Computed values

1. Zr4AlN2 (Cmcm): r2SCAN D_calc 6.07 g/cm3, atomisation energy per atom 6.40 eV atom⁻¹, electronic density of states at the Fermi level N(E_F) 0.46 per eV per atom
2. YMg2In3 (Pmmm), (111) surface: r2SCAN vacuum work function 3.46 eV
3. Hf2GeN (P6_3/mmc): r2SCAN cell volume per atom 15.2 Å³ per atom
4. BaY2Te4(100) surface (Pnma): r2SCAN surface energy 0.42 J/m2
5. HfOsSi(101) surface (Ima2): r2SCAN surface energy 2.28 J/m2
6. monoclinic ferric orthophosphate (P2_1/c): r2SCAN+U (remark: without LO-TO splitting) top zone-centre optical mode 1206 cm^-1
7. La3BiSe6 (Cmc2_1): r2SCAN ΔE_f -1.83 eV atom⁻¹
8. PrNi2Sn2 (I4/mmm), gap: HSE06: Meep, on r2SCAN+rVV10 mask's best-focus shift between two pitches 8.8 nm, dense-line contrast of the mask 92.4 %